DFT results

The recoil ejection of TiCl from the surface of initially bare TiN(100), then modified (added Cl: 8.4 per nm²) (kick along the outward normal to the group TiCl as a whole, which has 5 Ti-N bonds to the surface and whose Ti lies 2.21 Å below the highest atom, 0.71 nm² cell at 0 K, one trajectory after a recoil of 10.87 eV) was studied in r2SCAN molecular dynamics, where its greatest force pulling the TiCl back equals 3.26 eV/Å, its rise of the TiCl at the greatest force equals 1.20 Å, its angle of its flight from the normal (as the TiCl comes clear) equals 1 degrees, its kinetic energy of its lateral motion (as the TiCl comes clear) equals 0.00 eV, its kinetic energy of its rotation and vibration (as the TiCl comes clear) equals 0.01 eV and its kinetic energy of the slab (as the TiCl comes clear) equals 2.28 eV.